{"formula": "amorphous 1:1:2 indium-gallium-zinc oxide", "case": "O atom (neighbours Ga at 1.87 Å (which has 4 O), Zn at 2.00 Å (4 O), In at 2.04 Å (4 O); 2.48 Å from the defect) at an O vacancy (charge +2; the missing O was bonded to 1 In, 1 Ga and 1 Zn; nearest metals In at 2.2 Å, Ga at 2.3 Å, Zn at 2.4 Å, Zn at 3.2 Å and Zn at 3.3 Å)", "xc": "LAK with a full core hole on r2SCAN geometries", "remark": "such values missed their lab check; a learned potential made the glass", "O K-edge XANES onset shift (same atom, with defect minus without) [eV]": -1.41, "defect-induced shift of the same atom's O K-edge absorption centroid [eV]": -0.28}
{"formula": "amorphous In-Ga-Zn oxide (In:Ga:Zn = 2:1:3)", "case": "O atom (neighbours In at 2.08 Å (which has 5 O), In at 2.09 Å (4 O), In at 2.18 Å (6 O); 2.61 Å from the defect) at an O vacancy (charge 0; the missing O was bonded to 3 In and 1 Zn; nearest metals In at 1.7 Å, Zn at 1.9 Å, In at 2.5 Å, In at 2.6 Å and In at 3.2 Å)", "xc": "r2SCAN with a full core hole", "remark": "such values missed their lab check; a learned potential made the glass; includes a lasting rearrangement of the glass", "O K-edge XANES onset shift (same atom, with defect minus without) [eV]": -1.20, "defect-induced shift of the same atom's O K-edge absorption centroid [eV]": -0.03}
{"formula": "a-Ga-Zn-O (cation ratio Ga:Zn = 1:1)", "case": "O atom (neighbours Ga at 1.94 Å (which has 4 O), Zn at 2.01 Å (4 O), Zn at 2.04 Å (4 O), Ga at 2.14 Å (4 O); 2.61 Å from the defect) at an O vacancy (charge 0; the missing O was bonded to 3 Ga; nearest metals Ga at 1.6 Å, Ga at 1.7 Å, Ga at 2.4 Å, Zn at 3.0 Å and Zn at 3.4 Å)", "xc": "LAK with a full core hole on r2SCAN geometries", "remark": "such values missed their lab check; a learned potential made the glass", "O K-edge XANES onset shift (same atom, with defect minus without) [eV]": -0.14, "defect-induced shift of the same atom's O K-edge absorption centroid [eV]": -0.15}
{"formula": "amorphous In-Ga oxide (In:Ga = 1:2)", "case": "O atom (neighbours Ga at 1.86 Å (which has 4 O), Ga at 1.87 Å (5 O), Ga at 1.91 Å (4 O); 3.06 Å from the defect) at an O vacancy (charge +2; the missing O was bonded to 2 Ga; nearest metals Ga at 1.9 Å, Ga at 2.7 Å, Ga at 2.8 Å, In at 2.8 Å and Ga at 3.1 Å)", "xc": "r2SCAN with a full core hole", "remark": "such values missed their lab check; a learned potential made the glass", "O K-edge XANES onset shift (same atom, with defect minus without) [eV]": 0.16, "defect-induced shift of the same atom's O K-edge absorption centroid [eV]": 0.37}
{"formula": "am-Ga2O3", "case": "O atom (neighbours Ga at 1.85 Å (which has 4 O), Ga at 1.91 Å (5 O), Ga at 1.96 Å (5 O); 2.31 Å from the defect) at an O vacancy (charge +2; the missing O was bonded to 4 Ga; nearest metals Ga at 2.1 Å, Ga at 2.2 Å, Ga at 2.3 Å, Ga at 2.5 Å and Ga at 3.4 Å)", "xc": "r2SCAN with a full core hole", "remark": "such values missed their lab check; a learned potential made the glass", "O K-edge XANES onset shift (same atom, with defect minus without) [eV]": 0.57, "defect-induced shift of the same atom's O K-edge absorption centroid [eV]": -0.07}
{"formula": "a-In-Zn-O (cation ratio In:Zn = 5:1)", "case": "O atom (of a hydroxyl; neighbours In at 2.15 Å (which has 5 O), In at 2.23 Å (5 O), In at 2.44 Å (6 O); H at 0.983 Å; 0.98 Å from the defect) at interstitial H (charge +1; as a hydroxyl; nearest metals In at 2.6 Å, In at 2.8 Å, In at 2.9 Å, In at 2.9 Å and In at 3.1 Å)", "xc": "LAK with a full core hole on r2SCAN geometries", "remark": "such values missed their lab check; a learned potential made the glass", "O K-edge XANES onset shift (same atom, with defect minus without) [eV]": 2.36, "defect-induced shift of the same atom's O K-edge absorption centroid [eV]": 0.93}
{"formula": "low-density a-InGaZnO4 (ρ = 5.24 g/cm³)", "case": "O atom (of those within 4 Å) whose 1s level changes most at an O vacancy (charge 0)", "xc": "r2SCAN with a full core hole", "remark": "such values missed their lab check; a learned potential made the glass; some sites aren't minima in HSE06; some sites include a lasting rearrangement of the glass", "edge-onset shift ΔE in the O K-edge absorption spectrum versus the same atom in the defect-free host, highest of 33 sites [eV]": 0.86, "1σ dispersion of the change in onset position of the oxygen K absorption edge over 33 sites [eV]": 0.37, "avg. O K-edge XAS ΔE_onset (4 sites bonded to 1 Ga + 2 Zn, ref. same atom without defect) [eV]": -0.04, "avg. O K-edge XAS ΔE_onset (3 sites bonded to 1 Ga + 3 Zn, ref. same atom without defect) [eV]": -0.32, "avg. O K-edge XAS ΔE_onset (5 sites bonded to 1 In + 2 Ga, ref. same atom without defect) [eV]": -0.09, "shift of the O K-edge absorption onset relative to the same atom without the defect, mean over the 8 sites bonded to 1 In, 1 Ga and 1 Zn [eV]": -0.28}
{"formula": "a-In-Ga-O (cation ratio In:Ga = 2:1)", "case": "O atom (neighbours Ga at 1.86 Å (which has 4 O), Ga at 1.88 Å (4 O), In at 2.08 Å (5 O); 1.87 Å from the defect) at an O vacancy (charge +2; the missing O was bonded to 3 In and 1 Ga; nearest metals Ga at 2.1 Å, In at 2.4 Å, In at 2.6 Å, Ga at 3.2 Å and In at 3.3 Å)", "xc": "r2SCAN with a full core hole", "remark": "such values missed their lab check; a learned potential made the glass", "O K-edge XANES onset shift (same atom, with defect minus without) [eV]": 0.43, "defect-induced shift of the same atom's O K-edge absorption centroid [eV]": 0.07}
{"formula": "a-In-Ga-O (cation ratio In:Ga = 1:5)", "case": "O atom (neighbours Ga at 1.83 Å (which has 4 O), Ga at 1.89 Å (4 O), Ga at 2.14 Å (5 O); 1.45 Å from the defect) at an O vacancy (charge +2; the missing O was bonded to 1 In and 2 Ga; nearest metals Ga at 1.7 Å, Ga at 2.3 Å, In at 2.5 Å, Ga at 3.0 Å and Ga at 3.2 Å)", "xc": "LAK with a full core hole on r2SCAN geometries", "remark": "such values missed their lab check; a learned potential made the glass", "O K-edge XANES onset shift (same atom, with defect minus without) [eV]": -0.51, "defect-induced shift of the same atom's O K-edge absorption centroid [eV]": -0.42}
{"formula": "amorphous 2:3:1 indium-gallium-zinc oxide", "case": "O atom (of a hydroxyl; neighbours In at 2.15 Å (which has 6 O), In at 2.24 Å (6 O), In at 2.39 Å (5 O); H at 0.981 Å; 0.98 Å from the defect) at interstitial H (charge +1; as a hydroxyl; nearest metals Ga at 2.6 Å, In at 2.6 Å, Ga at 2.7 Å, In at 2.8 Å and In at 3.0 Å)", "xc": "LAK with a full core hole on r2SCAN geometries", "remark": "such values missed their lab check; a learned potential made the glass", "O K-edge XANES onset shift (same atom, with defect minus without) [eV]": 2.38, "defect-induced shift of the same atom's O K-edge absorption centroid [eV]": 1.05}
{"formula": "amorphous 1:4:1 indium-gallium-zinc oxide", "case": "O atom (of a hydroxyl; neighbours Ga at 1.83 Å (which has 4 O), Zn at 2.01 Å (5 O); H at 1.008 Å; 1.01 Å from the defect) at interstitial H (charge +1; as a hydroxyl; nearest metals Ga at 2.3 Å, Ga at 2.4 Å, Zn at 2.5 Å, Zn at 2.6 Å and Ga at 3.1 Å)", "xc": "r2SCAN with half a core hole", "remark": "such values missed their lab check; a learned potential made the glass", "O K-edge XANES onset shift (same atom, with defect minus without) [eV]": 2.01, "defect-induced shift of the same atom's O K-edge absorption centroid [eV]": 1.44}
{"formula": "amorphous 2:1:1 indium-gallium-zinc oxide", "case": "O atom (neighbours In at 2.05 Å (which has 4 O), In at 2.07 Å (5 O), In at 2.12 Å (5 O); 2.22 Å from the defect) at an O vacancy (charge +2; the missing O was bonded to 2 In and 2 Ga; nearest metals In at 2.2 Å, In at 2.5 Å, Ga at 2.5 Å, Ga at 2.6 Å and In at 3.0 Å)", "xc": "LAK with a full core hole on r2SCAN geometries", "remark": "such values missed their lab check; a learned potential made the glass; includes a lasting rearrangement of the glass", "O K-edge XANES onset shift (same atom, with defect minus without) [eV]": 0.33, "defect-induced shift of the same atom's O K-edge absorption centroid [eV]": -0.08}